Calculated properties

r2SCAN predicts that trigonal In2B4As3N3 (space group #156) has a DOS near E_F (about ±0.4 eV) of 0.132 states/eV per atom.